Within ωB97M-V/C-PCM//B3LYP-D4, the aqueous cleavage of the Si-Si bond of Si(SiH3)(OH)2-SiH3 (a cluster model of silicon) by acid hydrolysis with H3O⁺ (3 further explicit waters, etchant at 1 mol/L, direct path with no adduct) (remark: this method missed its lab check; the change with temperature is unreliable; probably too high, as the hydronium must stay beside the bond) is found to have a log10 of the Eyring rate constant per bond (s⁻¹) at 80 °C and 1 M etchant of -11.9 and a log10 of the Eyring rate constant per bond (s⁻¹) at 160 °C and 1 M etchant of -9.3.
Within PBE0-D3(BJ)/SMD//B3LYP-D4, the aqueous cleavage of the Si-Si bond of SiH(OH)-SiH2 in the ring SiH(OH)(SiH2)3 (a cluster model of amorphous silicon) by HF (1 M etchant, 3 more waters treated explicitly, associative channel) (remark: this method missed its lab check; the change with temperature is unreliable) is found to have a log10 of the Eyring rate constant per bond (s⁻¹) at 80 °C and 1 M etchant of 3.3.
Within LC-ωPBE-D3(BJ)/SMD//B3LYP-D4, the aqueous oxidation of the Ge-Ge bond of GeH2(GeH3)-GeH3 (a cluster model of germanium) by H2O2 with HCl (microsolvated by 3 additional waters, 1 M etchant with its components preassociated, oxidation in a single step) (remark: this method missed its lab check; the change with temperature is unreliable; ωB97M-V's barriers for Ge and SiGe are far above those from measured etch rates) is found to have a log10(k_Eyring/s⁻¹) per bond at 80 °C with 1 mol/L pre-associated etchant of -15.5.
the aqueous cleavage of the Si-Cl bond of Si(OH)3-Cl by F⁻ (3 further explicit waters, etchant at 1 mol/L, associative path) was studied in r²SCAN-D4/SMD//B3LYP-D4 (remark: this method missed its lab check; the change with temperature is unreliable), where its log10 of the Eyring rate constant per bond (s⁻¹) at 80 °C and 1 M etchant equals 8.1.
Within ωB97M-V/C-PCM//B3LYP-D4, the reaction of aqueous HF with Si(SiH₃)(SnH₃)(OH)-H (a cluster model of SiGeSn) that breaks the Si-H bond (1 M etchant, 3 more waters treated explicitly, associative channel) (remark: this method missed its lab check; the change with temperature is unreliable) is found to have a log10 of the Eyring rate constant per bond (s⁻¹) at 80 °C and 1 M etchant of 0.4.
Within LC-ωPBE-D3(BJ)/SMD//B3LYP-D4, the reaction of the OH⁻ anion with SiH₂(GeH₃)–GeH₃ (model compound for SiGe) that cleaves the Si–Ge linkage in water (1 M etchant, 3 more waters treated explicitly, associative channel) (remark: this method missed its lab check; the change with temperature is unreliable; ωB97M-V's barriers for Ge and SiGe are far above those from measured etch rates) is found to have a log10 of the Eyring rate constant per bond (s⁻¹) at 80 °C and 1 M etchant of 2.6.
the reaction in which Br₂ oxidizes the Si-Si bond of the silicon model cluster Si(SiH₃)F₂-SiH₃ in water (concerted oxidation with 3 additional explicit waters, etchant concentration 1 mol L⁻¹) was studied in LC-ωPBE-D3(BJ)/SMD//B3LYP-D4 (remark: this method missed its lab check; the change with temperature is unreliable), where its log10 of the Eyring rate constant per bond (s⁻¹) at 80 °C and 1 M etchant equals -0.6.
Si–N bond cleavage by HF together with H₃O⁺ in the silicon nitride cluster model Si(NH₂)F₂-NH₂ in aqueous solution (microsolvated by 3 additional H2O, c(preassociated etchant) = 1 mol/L, associative path) was studied in PBE0-D3(BJ)/SMD//B3LYP-D4 (remark: this method missed its lab check; the change with temperature is unreliable; ωB97M-V's Si-N barriers are far below those from measured etch rates), where its log10(k_Eyring/s⁻¹) per bond at 80 °C with 1 mol/L pre-associated etchant equals 1.9.
Within r²SCAN-D4/SMD//B3LYP-D4, Si-O bond breaking by F⁻ (aqueous, SiO_xN_y cluster model Si(NHSiH₃)₂(OH)-OSiH₃) (1 M etchant, 3 more waters treated explicitly, associative channel) (remark: this method missed its lab check; the change with temperature is unreliable) is found to have a log10 of the Eyring rate constant per bond (s⁻¹) at 80 °C and 1 M etchant of 2.6.
the aqueous cleavage of the Si-N bond of Si(OH)3-N(SiH3)2 (a cluster model of silicon nitride) by HF with H3O⁺ (3 further explicit waters, etchant at 1 mol/L, its parts already together, associative path) was studied in PBE0-D3(BJ)/SMD//B3LYP-D4 (remark: this method missed its lab check; the change with temperature is unreliable; ωB97M-V's Si-N barriers are far below those from measured etch rates), where its log10(k_Eyring/s⁻¹) per bond at 80 °C with 1 mol/L pre-associated etchant equals 2.4.
Si-N bond breaking in silicon nitride (modeled by the cluster Si(NH₂)₃-N(SiH₃)₂) by an aqueous etchant of HF plus H₃PO₄ (microsolvated by 3 additional H2O, c(preassociated etchant) = 1 mol/L, associative path) was studied in LC-ωPBE-D3(BJ)/SMD//B3LYP-D4 (remark: this method missed its lab check; the change with temperature is unreliable; probably overstates the barrier, as another protonated group would leave first; ωB97M-V's Si-N barriers are far below those from measured etch rates), where its log10(k_Eyring/s⁻¹) per bond at 80 °C with 1 mol/L pre-associated etchant equals -6.6 and its log10(k_Eyring/s⁻¹) per bond at 160 °C with 1 mol/L pre-associated etchant equals -2.9.
Within ωB97M-V/C-PCM//B3LYP-D4, the reaction of the F⁻ anion with SiF₃–OSiH₃ (model compound for SiO₂) that cleaves the Si–O linkage in water (1 M etchant, 3 more waters treated explicitly, associative channel) (remark: this method missed its lab check; the change with temperature is unreliable; rough, as its top isn't a saddle) is found to have a log10 of the Eyring rate constant per bond (s⁻¹) at 80 °C and 1 M etchant of 5.0.
Si–O scission (cluster: Si(CH₃)₃-OSiH₃, model for: low-k OSG, etchant: aq. H₂F₃⁻) (1 M etchant, +3 explicit H2O, direct reaction, no adduct formed) was studied in LC-ωPBE-D3(BJ)/SMD//B3LYP-D4 (remark: this method missed its lab check; the change with temperature is unreliable), where its log10 of the Eyring rate constant per bond (s⁻¹) at 80 °C and 1 M etchant equals -1.1.
Within PBE0-D3(BJ)/SMD//B3LYP-D4, the aqueous cleavage of the Si-H bond of Si(GeH3)(SiH3)(OH)-H (a cluster model of SiGe) by water (3 further explicit waters, in pure water, direct path with no adduct) (remark: this method missed its lab check; the change with temperature is unreliable) is found to have a log10 of the pseudo-first-order Eyring rate constant per bond in s⁻¹ at 80 °C in pure water of -2.9 and a log10 of the pseudo-first-order Eyring rate constant per bond in s⁻¹ at 160 °C in pure water of -1.5.
Within ωB97M-V/C-PCM//B3LYP-D4, the aqueous reaction Si(OH)₃-NH₂ + OH⁻ (Si–N scission, SiN_x cluster model) (1 further explicit water, etchant at 1 mol/L, associative path) (remark: this method missed its lab check; the change with temperature is unreliable; with so few waters the separated reactants lie too high, so the etchant seems too reactive; ωB97M-V's Si-N barriers are far below those from measured etch rates) is found to have a log10 of the Eyring rate constant per bond (s⁻¹) at 80 °C and 1 M etchant of 6.9.
Within PBE0-D3(BJ)/SMD//B3LYP-D4, Ge–O bond cleavage in GeF₃-OGe(OH)₃ (a cluster model of GeO₂) by H₃PO₄ in aqueous solution (1 M etchant, 3 more waters treated explicitly, associative channel) (remark: this method missed its lab check; the change with temperature is unreliable) is found to have a log10 of the Eyring rate constant per bond (s⁻¹) at 80 °C and 1 M etchant of 6.0 and a log10 of the Eyring rate constant per bond (s⁻¹) at 160 °C and 1 M etchant of 7.2.